Simulation summary

| formula | case | method | remark | result |
|---|---|---|---|---|
| N-for-O substitution near the interface of a-SiO2 capping a-InGaZnO4 (model 2) | depth in a-InGaZnO4 = 6.4 Å, relative to interface 1 | TASK | one site in one model; the glass itself may hold the carrier; includes a wider rearrangement of the stack; an unsure charge correction; the same calculation in HSE06 missed its lab check | (+5/+4) charge transition level above the VBM of amorphous InGaZnO4 0.02 eV |
| splitting of surface-bound Mo(NH)I3 into surface-bound MoNI3 and one hydrogen adatom on the (001) face of beta-Mo2N terminated by molybdenum and nitrogen | - | rev-vdW-DF2 | this method puts whole depositions too far uphill; the program warned about an electronic state | reaction energy E_rxn, non-interacting separate adsorbates -0.24 eV |